{"formula": "amorphous Sn46Ga29Zn16Hf9 oxide", "xc": "r2SCAN", "remark": "a learned potential made the glass", "static dielectric constant": 14.391}
{"formula": "melt-quenched amorphous Sn0.64Ga0.2Si0.16Ox", "xc": "r2SCAN", "remark": "a learned potential made the glass", "static dielectric constant": 12.075}
{"formula": "melt-quenched amorphous Ge–Sb–Se (17 at.% Ge, 8 at.% Sb and 75 at.% Se)", "xc": "r2SCAN", "remark": "a learned potential made the glass", "static dielectric constant": 10.366}
{"formula": "melt-quenched amorphous zirconium titanium oxide (Ti/(Zr+Ti) = 0.13)", "xc": "r2SCAN", "remark": "a learned potential made the glass", "static dielectric constant": 25.366}